Simulation summary

rev-vdW-DF2 gives MoWS2Se2 [Cm] (remark: doubtful: it includes the strain energy of another functional's geometry) an enthalpy of mixing ΔH_mix from the Cm end members MoSSe and WSSe of -5.852 meV/atom.